Calculated properties

crystal, space group, case, theory, remark, principal ²⁷Al hyperfine coupling of smallest magnitude [MHz], principal ²⁷Al hyperfine coupling of second-largest magnitude [MHz], largest-magnitude principal value of the ²⁷Al hyperfine tensor [MHz]
α-Al2O3, -, "complex formed by a substitutional Zr impurity at the Al site and the H interstitial, charge -1, spin 1/2, about C1 symmetry, nucleus: Al with 6 O at 1.82 to 1.98 Å, 3.63 Å from the atom with the most spin", HSE06, the isotropic part lacks core polarization, 16.8, 17.0, 19.5
wurtzite AlN, P63mc, "complex formed by a substitutional Hf impurity at the Al site and the H interstitial, charge +1, spin 1/2, about Cs symmetry, nucleus: Al with 4 N at 1.88 to 1.90 Å, 3.63 Å from the atom with the most spin", HSE06, this charge is never the stable one; the isotropic part lacks core polarization, 6.95, 7.31, 9.56